YAu in Pnma by r²SCAN => width of the energy range where the principal components of Re ε differ in sign 0.00 eV, mean interband ε″ (800–2500 nm) 36
La₆SnO₁₂ in P-1 by r²SCAN => number of 5d electrons per lanthanum atom in filled states 1.1, La 5d-band center vs. E_F (occupied states) -1.80 eV, number of 4f electrons per lanthanum atom in filled states 0.2, La 4f-band center vs. E_F (occupied states) -0.94 eV, number of 5s electrons per tin atom in filled states 0.7, Sn 5s-band center vs. E_F (occupied states) -5.44 eV